Computed values

Within DLPNO-CCSD(T)/CBS//B3LYP-D4 plus ωB97M-V/SMD solvation, Si-N bond scission by aqueous HF in Si(NH2)F2-NHSiH3 (a model cluster for Si3N4) (associative pathway, 3 additional explicit waters, etchant concentration 1 mol/L) (remark: this method missed its lab check) is found to have a relative Gibbs energy of the pre-reactive complex (25 °C, separated reactants as zero) of 30.0 kJ/mol, a Gibbs free energy of the first transition state (Si-F bond formation and 4 H transfers) relative to the separated reactants at 25 °C of 47.7 kJ/mol, a G(first intermediate, adduct) − G(separated reactants) at 25 °C of -47.0 kJ/mol, a relative free energy of TS2 at 25 °C (Si-O bond formation, separated reactants taken as zero) of -17.7 kJ/mol, a ΔG of the second intermediate vs. separated reactants (adduct, 25 °C) of -28.0 kJ/mol and a Gibbs energy ΔG of transition state 3 (involving 3 hydrogen transfers) at 25 °C referenced to the reactants at infinite separation of -0.1 kJ/mol.